{"compound": "Hf2TiRh2NiAl3", "space_group": "Amm2", "system": "substitutional Pb on the Al site (PbAl) (10-fold site), 1 in every 9 substituted", "method": "rev-vdW-DF2", "DOS near EF (about ±0.4 eV) [states/eV per atom]": 0.497}